Calculated properties

PBEsol gives Hf$_{3}$GeSi$_{2}$N$_{8}$ (Pm) a hole mass (harmonic mean over directions) of 1.669 m_e.
PET-OMAD-S (machine-learned potential) predicts that ordered In$_{0.5}$Ga$_{0.5}$BN$_{2}$ (P3m1) (remark: doubtful: the cell is unstable against strain in DFT) has an elastic constant C44 of 90.42 GPa, a Poisson's ratio (Hill average) of 0.344, a longitudinal speed of sound in a polycrystal of 7.255 km/s, a transverse speed of sound in a polycrystal of 3.537 km/s and an elastic Debye temperature of 559.2 K.
LDA gives PbGe$_{2}$C (P3m1) (at 4 GPa) a density of states within about 0.2 eV of the Fermi level of 0.433 states/eV per atom and a mean Fermi velocity of 7.611 10⁵ m/s.
PBEsol gives MnCu$_{3}$ (Cmmm) (remark: not the ground state) a formation energy of 0.2 eV per atom.
GFN1-xTB (tight binding) predicts that WMo$_{2}$S$_{4}$Se$_{2}$ (P3m1) (remark: doubtful: it relaxed to a cell whose proportions differ from the given one's by over 8%) has a hole mass (harmonic mean over directions) of 0.715 m_e.
LDA (VWN) predicts that antiperovskite Fe$_{3}$AlC (+1.5% uniaxial strain along [001]) has a net magnetic moment of 0.3 μB per atom.
PBE gives AgCuCl2 (R3m) (at 3 GPa) (remark: without LO-TO splitting) a highest zone-center phonon frequency of 277 cm⁻¹.
GFN1-xTB (tight binding) predicts that rock-salt GaN (Fm-3m) has an energy relative to the wurtzite structure of 382.4 meV/atom.